Calculated properties

formula & space group & system & theory & result \\
\hline
Ba3 Ge2 Mn1 O8 & P-3m1 & neutral vacancy on the barium sublattice (VBa) (23-fold site), 28-atom cell & DFT (PBEsol) & total spin magnetic moment of the cell 8 μB; maximum local spin moment 3.423 μB \\
Cd2 Mg2 S3 Te1 & Cm & - & SOGGA & heat of formation -0.80 eV atom⁻¹ \\
As3 Ga5 P1 Sb1 (11-20) & R3m & 8.1 Å film & PET-OMat-S (machine-learned potential) & specific surface energy 0.49 J m-2 \\
ZrGe2O6 & P-31m & (10-10) surface, 12.7 Å film & DFT (r2SCAN) & electron affinity 4.05 eV \\